- Ag₂Au₄In [Cm]: HSE06 hybrid DFT density of electronic states g(E) within roughly 0.4 eV on either side of the Fermi level 0.241 states/eV per atom, highest Gamma-point phonon wavenumber of the calculated cell 136.6 cm-1